Computed values

## a-Al$_{2}$O$_{3}$ with an OH site density of 7.2 sites/nm², full inhibitor layer of trimethoxy(phenyl)silane (bound by SiPh(OMe)3 + H* → SiC8H11O2* + CH4O), 1.11 nm² cell, 1.8 molecules per nm²
HSE06-D3(BJ)//r2SCAN+rVV10 results
remark: r2SCAN+rVV10 missed its lab check on layers' densities and losses; one patch of a glass that a learned potential made; sensitive to the site; the full layer is bonded otherwise than a lone molecule; the slab has a lower form
mean reaction energy, ΔE$_{rxn}$, per molecule: -1.28 eV

## clean TiN(100), full inhibitor layer of (dimethylamino)dimethyl(3,3,3-trifluoropropyl)silane (bound by SiMe2(C2H4CF3)(NMe2) → SiC7H15NF3* + ½ H2), 1.78 nm² cell, 1.7 molecules per nm²
RPBE//r2SCAN+rVV10 results
remark: r2SCAN+rVV10 missed its lab check on layers' densities and losses; this layer may not form
mean reaction energy, ΔE$_{rxn}$, per molecule: 1.45 eV

## bare W(110), full inhibitor layer of pinacolborane (bound by HBpin → BC6H12O2* + ½ H2), 1.48 nm² cell, 2.7 molecules per nm²
RPBE//r2SCAN+rVV10 results
remark: r2SCAN+rVV10 missed its lab check on layers' densities and losses
mean reaction energy, ΔE$_{rxn}$, per molecule: 0.49 eV

## a-HfO$_{2}$ with an OH site density of 6.7 sites/nm², full inhibitor layer of (3-aminopropyl)triethoxysilane (bound by APTES + H* → SiC7H18NO2* + C2H6O), 1.19 nm² cell, 1.7 molecules per nm²
ωB97M-V//r2SCAN+rVV10 results
remark: r2SCAN+rVV10 missed its lab check on layers' densities and losses; one patch of a glass that a learned potential made
mean reaction energy, ΔE$_{rxn}$, per molecule: -1.60 eV